Q: What does BLYP give for cubic AlYF6 (Fm-3m) (+1.5% biaxial strain in the (001) plane)?
A: The volume per atom is 17 Å³/atom.